First-principles data

zincblende InAs, Bi_{As} center, charge-neutral by r²SCAN (remark: the host's gap nearly or wholly closes in this functional) → Bi self-force constant (same in all directions) 9.0 eV/Å²